LDA gives MgMn6Sn6 (P6/mmm) (no spin) (remark: doubtful: it includes the strain energy of another functional's geometry) a ΔE vs. FM start of 187.8 meV per Mn atom.

AM05 predicts that ThMn2 (P6_3/mmc) (treated as non-magnetic) (remark: doubtful: it includes the strain energy of another functional's geometry) has a ΔE vs. FM start of 90.25 meV per Mn atom.

r²SCAN gives Mn2SSe (R-3m) (no spin) (remark: doubtful: it includes the strain energy of another functional's geometry) a ΔE vs. FM start of 2003 meV per Mn atom.

PBEsol predicts that CaMnN2 (P6_3/mmc) (ferromagnetic (0001) sheets with alternating magnetization) (remark: doubtful: it includes the strain energy of another functional's geometry) has a ΔE vs. FM start of -11.19 meV per Mn atom.